At the DFT-PBEsol level, YInSnMoS8 (No. 119) (remark: doubtful) shows a density of states within about 0.4 eV of the Fermi level of 0.195 states/eV per atom.